DFT results

Crystal & Space group & Method & Result \\
\hline
NaGe2N3 & No. 36 & hybrid DFT (HSE06) & calculated minimum direct band gap 4.13 eV; calculated E_gap with SO coupling 4.01 eV \\
wurtzite-derived BeSiN2 & - & the RPA on formation and cohesion (on r2SCAN's orbitals) & RPA cohesive energy 5.66 eV/atom; random-phase-approximation (RPA) formation energy -1.36 eV/atom \\